{"compound": "FeVO4 (iron(III) vanadate)", "space_group": "I-4m2", "system": "neutral antisite Fe on the vanadium sublattice (Fe_{V}), supercell of 24 atoms", "method": "HSEsol", "remark": "doubtful", "computed width of the largest electronic gap close to EF [eV]": 2.038, "observed": "undoped FeVO4 (P-1): optical gap 2.1 eV"}
{"compound": "YTaO4", "space_group": "Pmn21", "system": "neutral O vacancy (3-fold site), 24-atom cell", "method": "DFT-PBEsol", "computed width of the largest electronic gap close to EF [eV]": 2.916, "computed HOMO-LUMO gap [eV]": 0.143, "observed": "undoped YTaO4 (phase not stated): optical gap 5.0 eV (luminescence excitation spectrum)"}